Simulation summary

the Rh$_3$Ti$_2$ (001) surface (space group I4/mmm, #139) (film 14.9 angstroms in thickness) was studied in rev-vdW-DF2, where its theoretical band gap equals 0.00 eV.

Pb3Se2S (space group Cmcm) was studied in WC (remark: doubtful: it includes the strain energy of another functional's geometry), where its energy of mixing from PbS and PbSe in the P63/mmc structure equals 4.932 meV/atom.